## C5H5AgClN3O3 in P21212
r2SCAN+rVV10 results
Ag 4d orbital occupancy per atom: 9.9
occupied Ag 4d band center relative to the valence band maximum: -1.63 eV
C 2p orbital occupancy per atom: 2.7
occupied C 2p band center relative to the valence band maximum: -5.82 eV
O 2p orbital occupancy per atom: 4.5
occupied O 2p band center relative to the valence band maximum: -4.09 eV

## Fe3PdN in Pm-3m
r2SCAN meta-GGA results
cell volume per atom: 11.4 Å^3/atom

## Ag5 Zn1 in No. 167
r2SCAN meta-GGA results
calculated electronic band gap: 0.00 eV

## Ag1 Cl4 In1 in No. 112
r2SCAN+rVV10 results
average electron effective mass: 0.49 m₀

## F6 Fe1 Sn1 in No. 12
r2SCAN+U results
electron mass parallel to the b-axis: 0.58 m₀
me* (7° from c*): 0.60 m₀
electron effective mass along a direction 7° from [100]: 0.63 m₀

## Na2S (sodium sulfide) in No. 194
r2SCAN meta-GGA results
modulus of rigidity (G): 11.1 GPa
tensile modulus: 29.8 GPa
Poisson's ratio (μ): 0.34
theoretical density: 2.15 g/cm^3
B: 28.3 GPa
AU: 4.0
observed: Na2S (Fm-3m): density = 1.86 g/cm³ (298 K); Na2S (antifluorite, Fm-3m): bulk modulus = 49.4 GPa

## BaSr(CO3)2 in C2/c
r2SCAN meta-GGA results
K/G: 2.43
longitudinal acoustic velocity: 4.90 km/s
transverse wave speed cT: 2.52 km/s
average acoustic velocity: 2.83 km/s
Debye characteristic temperature: 345 K
theoretical minimum κL: 0.93 W m⁻¹ K⁻¹

## La5 Pd6 in No. 65
r2SCAN meta-GGA results
unscreened Drude ħω_p: 3.34 eV
lowest of the three principal unscreened plasma energies: 2.89 eV
position of the lowest plasmon resonance: 10.47 eV
total solar absorptance of an opaque surface: 47 %
visible light transmittance of a 10 nm film: 29 %
hyperbolic window width: 0.00 eV